First-principles data

Calculations on an interstitial Mg atom in organosilicate glass (SiCOH) with a single methyl group per Si (charge +2 e, most stable site in each amorphous cell, cell-averaged) with r2SCAN (remark: this method missed its lab check; the glass is a bond-switching model) yield a shortest interatomic distance from Mg of 2.02 Å.

With HSE06 on r2SCAN+rVV10 geometries, we obtain for tetragonal (P42/nmc) ZrO2 with Be on 9.38% of the cation sites and compensating vacancies on 4.69% of the O sites (stress-free, one quasi-random Zr29Be3O61 cell) (remark: not checked against measurements; a more distorted form of the stress-free polar phase is lower; the tetragonal cell is distorted, and is tetragonal only on average) an energy of the highest filled state with respect to the polar Pca2_1 phase's, with the anions as the alignment reference of -0.10 eV and a CBM relative to the polar Pca21 phase's CBM, anion-aligned of 0.16 eV.

Calculations on the reaction Si-N + H2O → Si-OH + H-N of one molecule with one Si-N bond in hydrogenated amorphous silicon carbonitride (SiCN:H) with 39% H (modelled as Si36N22C28H54) (mean over 3 typical bonds) with r2SCAN on r2SCAN+rVV10 geometries (remark: barely checked against measurements; the glass is a bond-switching model; probably about 0.2 eV too low, to judge by coupled cluster on molecules; at some sites the attacked bond doesn't fully break) yield a ΔE‡ (relative to the separated gas molecule and glass) of 1.78 eV and an ETS − E(lowest state of the molecule beside the bond) of 2.00 eV.

Calculations on gaseous MgMe(NH2) (name: amido(methyl)magnesium) with ωB97M-V//ωB97X-D3(BJ) yield a cation relaxation energy (E_relaxed − E_neutral geometry) of -0.29 eV.